Calculated properties

Compound; Space group; Case; Functional; Remark; Result
Ag-Pd-Sn compound Ag2PdSn; P3m1; (11-20)-oriented surface, 6.1 Å thick; DFT-PBEsol; -; E_vac − EF 4.3 eV
Ag3SbSe3; R3c; -; PW91; doubtful: it includes the strain energy of another functional's geometry; enthalpy of formation -0.1 eV per atom